r²SCAN-D4/SMD//B3LYP-D4 with no outer waters run on aqueous conversion of [Cu(CHN4)(H2O)4]⁺ (square pyramidal, doublet, ligand bound by 1 ring N) to [Cu(CHN4)(H2O)5]⁺ (octahedral, doublet, ligand bound by 1 ring N), balanced by liquid water; ligand, in any protonation state: tetrazolate (remark: not checked against measurements) finished: ΔG° at 25 °C = 2.8 kJ mol⁻¹
HSE06-D3//r²SCAN+rVV10 run on CH2 on amorphous HfO2 with 6.7 OH/nm², coverage 0.84 per nm², intact (remark: not checked against measurements; one small patch, and a learned potential made the glass; at best metastable, as a reacted form is lower in r2SCAN+rVV10; a bond of the surface opens) finished: electronic adsorption energy ΔE_ads, exothermic negative = -2.64 eV